Mg<sub>2</sub>Ni(SeO<sub>3</sub>)<sub>2</sub>Cl<sub>2</sub> (C2/m) / r²SCAN+U / absolute value of the nuclear quadrupole coupling constant of chlorine: 10.9 MHz / highest-frequency Cl NQR line: 6.13 MHz
C9H14Br2N4 (P21/m) / r²SCAN+rVV10 / elastic tensor component C<sub>11</sub>: 13.9 GPa / elastic tensor component C<sub>12</sub>: 10.6 GPa / elastic tensor component C<sub>13</sub>: 11.0 GPa / elastic tensor component C<sub>22</sub>: 24.6 GPa / elastic tensor component C<sub>23</sub>: 10.9 GPa / elastic tensor component C<sub>33</sub>: 22.2 GPa
LaSe<sub>2</sub>F (Cm) / r²SCAN / number of electrons in occupied 2p states per F atom: 5.4 / F 2p-band center vs. VBM (occupied states): -6.05 eV
ScTi<sub>6</sub>Ge<sub>4</sub> (R-3m) / r²SCAN / magnetization M: 0.5 μB/atom